rutile O<sub>2</sub>Ti, Co-on-Ti substitution (Co<sub>Ti</sub>), 1 in every 16 substituted by PBEsol (remark: doubtful) → calculated widest gap in the density of states around E<sub>F</sub> 0.710 eV [experimental value: undoped O2Ti (rutile, P42/mnm): band gap = 3.05 eV (approximate)]